Computed values

r2SCAN meta-GGA run on Ba₂₃Sr₆CuO₃₀ (space group P1, #1) finished: bulk modulus = 73 GPa